| compound | system | functional | remark | result |
|---|---|---|---|---|
| Si(100)-(2×1), with one F on each dimer atom | etch step (*Si)CF3 → *SiF + CF2(g) (CF2 leaving; once the site has reacted with 2 F2; C in place of the reacting Si atom), 1.18 nm² cell | HSE06-D3(BJ)//r2SCAN+rVV10 | r2SCAN+rVV10 missed its lab check on desorption; may include the relief of strain in an etched pit; other bonds change too | reaction energy to separated products 1.25 eV; desorption energy E_des of the volatile product 0.26 eV |
| reaction Ir(CH2CHCHCH2)(Cp)* → Ir(Cp)* + CH2CHCHCH2* on Ir(111) | - | RPBE//rev-vdW-DF2 | this method puts whole depositions too far uphill | ΔE of reaction with adsorbates at infinite separation -2.45 eV |
| the reaction SiClCH3* → CH3* + SiCl* on Si-terminated tetragonal MoSi2(112) | - | r2SCAN+rVV10//rev-vdW-DF2 | not checked against measurements; the surface itself rearranges | ΔE of reaction with adsorbates at infinite separation -0.16 eV |
| Mo(110) with 0.9 F per nm² on its terrace | etch step *MoF4 + *F → MoF5(g) (the Mo is an adatom, and takes F from the terrace), 1.12 nm² cell | r2SCAN+rVV10 | not checked against measurements | reaction energy to the adsorbed products, before desorption 0.96 eV; E_rxn to the adsorbed product (lowest-energy configuration found) 0.67 eV |
| dissociation of adsorbed CH into adsorbed C and H atoms on the Ni/Si-terminated NiSi(111) surface | - | RPBE//rev-vdW-DF2 | not checked against measurements; the surface itself rearranges | ΔE of reaction with adsorbates at infinite separation 0.43 eV |
| SiH2OCH3* → SiHOCH3* + H* on the Si-terminated TaSi2(10-12) surface | - | rev-vdW-DF2 | not checked against measurements; the surface itself rearranges | ΔE of reaction with adsorbates at infinite separation -0.08 eV |
| the reaction Ru(cyclo[CH2CHCHCHCHCH])(cymene)* → Ru(cymene)* + cyclo[CH2CHCHCHCHCH]* on Ru(10-11) | cymene: p-cymene | rev-vdW-DF2 | this method puts whole depositions too far uphill | ΔE of reaction with adsorbates at infinite separation -0.47 eV |
| the reaction CHF3* → CF3* + H* on Rh(111) | - | r2SCAN+rVV10//rev-vdW-DF2 | not checked against measurements; the slab's lower magnetic state isn't used | ΔE of reaction with adsorbates at infinite separation -0.47 eV |
| amorphous AlN | reaction Al-N + HCl → Al-Cl + H-N of one molecule with one Al-N bond, at one 1.85 Å bond picked for a low transition state, with the attacked Al bonded to 4 N, and the leaving N to 4 Al at angles of 88°, 92° and 113° to the bond | rev-vdW-DF2 on r2SCAN+rVV10 geometries | the same calculation in r2SCAN+rVV10 missed its lab check on reaction energies; a learned potential made the glass; other bonds change too; the search is unsure in glasses with a metal; the molecule falls apart with no barrier; the attacked bond doesn't fully break | ΔE_rxn (vs. free molecule + empty glass, negative = favourable) -0.41 eV |
| CHCHCHCHC* -> CHCCHCHC* + H* on γ-TiAl(110) with Al termination | - | rev-vdW-DF2 | not checked against measurements | ΔE of reaction with adsorbates at infinite separation -0.21 eV |
| bond scission of adsorbed SiCl2CH3 that gives CH3* and SiCl2* on Si-terminated WSi2(112) with the tetragonal crystal structure | - | optB88-vdW//rev-vdW-DF2 | not checked against measurements | ΔE of reaction with adsorbates at infinite separation -0.14 eV |
| Ag(111) with 0.9 Cl per nm² on its terrace | etch step *Ag + *Cl → AgCl(g) (the Ag is an adatom, and takes Cl from the terrace), 1.15 nm² cell | rev-vdW-DF2//r2SCAN+rVV10 | not checked against measurements | reaction energy to the separated products 2.03 eV; reaction energy to the adsorbed products, before desorption 0.04 eV; desorption energy of the volatile product 1.99 eV |
| reaction Co(Me-amd)* → Co(CH3NC(CH3)NCH2)* + H* on Co/Si-terminated CoSi2(110) | Me-amd: N,N'-dimethylacetamidinate | rev-vdW-DF2 | this method puts whole depositions too far uphill | ΔE of reaction with adsorbates at infinite separation 0.05 eV |
| decomposition of the RuH adsorbate to Ru and H adatoms on aluminum-terminated RuAl(100) | - | optB88-vdW//rev-vdW-DF2 | this method puts whole depositions too far uphill | ΔE of reaction with adsorbates at infinite separation 0.14 eV |
| surface reaction TiBr4* + H* → TiBr3* + HBr* on the Si-terminated (111) surface of C54 TiSi2 | - | optB88-vdW//rev-vdW-DF2 | this method puts whole depositions too far uphill | ΔE of reaction with adsorbates at infinite separation 1.03 eV |
| clean cobalt (0001) surface | reaction CoCp2 → C10H9Co* + H* (by C-H scission; CoCp2 = bis(cyclopentadienyl)cobalt) at a full inhibitor layer of (dimethylamino)trimethylsilane (bound by SiMe3(NMe2) → SiC5H14N* + ½ H2; 2.0 per nm²), 1.47 nm² surface unit cell | r2SCAN+rVV10 | not checked against measurements; its electronic state is in doubt; the inhibitors move aside, over an unknown barrier | reaction energy before product desorption, relative to the separated reactants -0.78 eV |